Crystal; System; Theory; Remark; Shortest Ir–Ir bond length [angstrom]; max. Ir-Ir bond distance [angstrom]; Interatomic distance of the Ir-O bond (substrate to adsorbate) [angstrom]
Ir(111)-(2×2) with 0.25 ML of O in fcc sites; "surface Ir atom (bonded to 9 Ir, and to O of the adsorbate; 1.2 Å below the adsorbate-free surface's top heavy atom) beside intact adsorbed AlMe2(OiPr), areal coverage of 0.98 per square nanometer"; r2SCAN+rVV10; at best metastable, as a reacted form is lower; 2.71; 2.75; 2.13